Calculated properties

When SiSn (space group I-4) (+0.8% biaxial strain in the (001) plane) is calculated with LDA, the electron effective mass is 0.12 m_e.

We ran r²SCAN on Zn$_{2}$CdPb$_{4}$STe$_{6}$ (space group No. 8) (at the lattice parameters of Zn$_{2}$CdHg$_{4}$STe$_{6}$) and found that its electron effective mass is 0.37 m_e.

We ran r²SCAN on Ga$_{2}$Al$_{4}$Sb$_{3}$As$_{3}$ (space group No. 8) and found that its electron effective mass is 0.10 m_e.

When InVO$_{4}$-V (biaxial ε$_{∥}$ = +0.8%, (001) plane) is calculated with HLE17 (remark: doubtful), the electron effective mass is 2.71 m_e.